We ran HSE on AlPd3 (R-3m, #166) and found that its near-Fermi-level density of states (DOS, window half-width ≈ 0.4 eV) is 0.555 states/eV per atom and its maximum zone-centre vibrational frequency of the computational cell is 244.0 cm⁻¹. We ran r²SCAN on Li5PO (P4/mmm, #123) and found that its hole effective mass (harmonic mean over directions) is 0.396 mₑ.